{"formula": "NbMo", "sg": "Cmmm", "xc": "PBE", "density of states within about 0.2 eV of the Fermi level [states/eV per atom]": 0.627, "mean Fermi velocity [10⁵ m/s]": 7.723, "energy relative to the P2/m structure [meV/atom]": -13.44}
{"formula": "Co2PdSi6", "sg": "Immm, No. 71", "xc": "LDA", "density of states within about 0.2 eV of the Fermi level [states/eV per atom]": 0.271}
{"formula": "mackinawite (FeS)", "sg": "P4/nmm", "xc": "r2SCAN+rVV10", "density of states within about 0.2 eV of the Fermi level [states/eV per atom]": 0.455, "mean Fermi velocity [10⁵ m/s]": 3.517}
{"formula": "δ-Ni5Ga3", "case": "under uniaxial strain of +2% in the [100] direction", "xc": "WC", "density of states within about 0.2 eV of the Fermi level [states/eV per atom]": 0.471, "energy relative to the unstrained cell [meV/atom]": 0.945, "uniaxial stress, positive in tension [GPa]": 2.001}
{"formula": "cubic perovskite SRO", "xc": "TPSS", "remark": "not the ground state", "density of states within about 0.2 eV of the Fermi level [states/eV per atom]": 0.316, "spin polarisation near the Fermi level [%]": -33.90, "largest spin moment on one atom [μB]": 1.423, "observed": "SrRuO3 (perovskite, Pnma): ordered moment 1.4 μB (for Ru, neutron diffraction)"}
{"formula": "TaCr4C5", "sg": "R-3m, No. 166", "xc": "PBEsol", "density of states within about 0.2 eV of the Fermi level [states/eV per atom]": 0.811}
{"formula": "TaV2N3", "sg": "Cm", "xc": "r2SCAN", "density of states within about 0.2 eV of the Fermi level [states/eV per atom]": 0.093}
{"formula": "Pb", "sg": "Im-3m", "xc": "PBEsol", "density of states within about 0.2 eV of the Fermi level [states/eV per atom]": 0.577, "mean Fermi velocity [10⁵ m/s]": 13.45}
{"formula": "titanium monocarbide", "sg": "Fm-3m, No. 225", "case": "in the unit cell of HfC", "xc": "PBEsol", "density of states within about 0.2 eV of the Fermi level [states/eV per atom]": 0.176, "mean Fermi velocity [10⁵ m/s]": 5.328}
{"formula": "RuIr", "sg": "P-6m2, No. 187", "xc": "LDA", "density of states within about 0.2 eV of the Fermi level [states/eV per atom]": 0.889, "mean Fermi velocity [10⁵ m/s]": 5.419}
{"formula": "α-molybdenum disilicide", "sg": "I4/mmm, No. 139", "case": "uniaxial [001] strain of +2.4%, laterally clamped", "xc": "PBEsol", "density of states within about 0.2 eV of the Fermi level [states/eV per atom]": 0.108}
{"formula": "Ti2SiCN2", "sg": "P3m1, No. 156", "xc": "optB88-vdW", "density of states within about 0.2 eV of the Fermi level [states/eV per atom]": 0.216}
{"formula": "SrAg4CTe", "sg": "R3m, No. 160", "xc": "AM05", "density of states within about 0.2 eV of the Fermi level [states/eV per atom]": 0.240}
{"formula": "Pd2In3", "sg": "P-3m1", "xc": "PBE", "remark": "doubtful: the average over energy may be far from the value at the Fermi level itself, and can even change the other way", "density of states within about 0.2 eV of the Fermi level [states/eV per atom]": 0.310}
{"formula": "CrTaSe4", "sg": "P-6m2", "xc": "PBE", "remark": "doubtful: a missing or small moment may come from starting with too little spin, or none", "density of states within about 0.2 eV of the Fermi level [states/eV per atom]": 0.462}
{"formula": "PdAuPb8", "sg": "C222, No. 21", "case": "in the unit cell of PdAuSn8", "xc": "PBE", "remark": "doubtful", "density of states within about 0.2 eV of the Fermi level [states/eV per atom]": 0.487}
{"formula": "LiAu2Sb2", "sg": "I4/mmm, No. 139", "xc": "r2SCAN", "density of states within about 0.2 eV of the Fermi level [states/eV per atom]": 0.232}
{"formula": "HfZrCN", "sg": "R3m", "case": "-3.6% biaxial strain in the (10-10) plane", "xc": "PBEsol", "density of states within about 0.2 eV of the Fermi level [states/eV per atom]": 0.240, "mean Fermi velocity [10⁵ m/s]": 8.573, "energy relative to the unstrained cell [meV/atom]": 59.13, "mean in-plane stress, positive in tension [GPa]": -22.83}
{"formula": "antiperovskite La3AlC", "case": "[110], [001] shear strain component = +2.4%", "xc": "PBE", "density of states within about 0.2 eV of the Fermi level [states/eV per atom]": 0.789}
{"formula": "TiWGe", "sg": "P-62m, No. 189", "case": "(11-20) plane strained biaxially by +0.5%", "xc": "optB88-vdW", "density of states within about 0.2 eV of the Fermi level [states/eV per atom]": 0.883}
{"formula": "PbSi3C2Ge2", "sg": "Cmm2, No. 35", "case": "uniaxial [001] strain of -3%, laterally clamped", "xc": "LAK", "density of states within about 0.2 eV of the Fermi level [states/eV per atom]": 0.242}
{"formula": "ZrZn2Ga", "sg": "P4/mmm, No. 123", "xc": "PBE", "density of states within about 0.2 eV of the Fermi level [states/eV per atom]": 0.311, "mean Fermi velocity [10⁵ m/s]": 6.297}
{"formula": "CsCl-type MgSc", "case": "uniaxial [110] strain of +2%, laterally clamped", "xc": "PBEsol", "density of states within about 0.2 eV of the Fermi level [states/eV per atom]": 1.250, "mean Fermi velocity [10⁵ m/s]": 3.032, "energy relative to the unstrained cell [meV/atom]": 2.971, "uniaxial stress, positive in tension [GPa]": 2.101}
{"formula": "PtNiSi", "sg": "P3m1, No. 156", "xc": "vdW-DF-C09", "density of states within about 0.2 eV of the Fermi level [states/eV per atom]": 0.430}